First-principles data

Task: estimate the r2SCAN result for CsPSSe2 (110) (#71) (17.0 Å thick layer).
Answer: surface energy σ 0.1 J/m^2

Q: What does PBEsol give for In4ScY3 (110) (#123) (10.3 Å thick layer)?
A: The WF is 3.6 eV.

Q: What does HISS give for ZrBaO3 (11-20) (#167) (8.9 Å thick layer)?
A: The calculated VBM–CBM gap is 5.7 eV.
In experiments on bulk ZrBaO3 (cubic perovskite, Pm-3m), the band gap is 5.33 eV.

Q: What does PBEsol give for a neutral La vacancy (next to 2 In and 10 La) in La7In (Fm-3m) (32-atom cell, La-rich)?
A: The formation enthalpy is 1.5 eV.